orthorhombic SnTeO5 (Pnma, no. 62) by PBE+D3(BJ) (remark: doubtful: it includes the strain energy of another functional's geometry) => E_f -0.96 eV atom⁻¹
CdMgTe2 (R3m) by GGA-PBEsol => E_f -0.60 eV atom⁻¹
tetragonal ZnSnO2 (P4mm, no. 99) by rev-vdW-DF2 => E_f -1.27 eV atom⁻¹
trigonal TiSiC2 (P3m1, no. 156) by GGA-PBE => E_f -0.17 eV atom⁻¹